DFT results

## Sc3Zr3FeBi2 (P-62m)
r²SCAN results
magnetic moment per atom: 0.34 μ_B/atom